With rSCAN, we obtain for a neutral Zn vacancy in C15 MgZn2 (space group Fd-3m) (24-atom cell, Mg-rich) (remark: doubtful: it includes the strain energy of another functional's geometry) an E_f of 0.48 eV.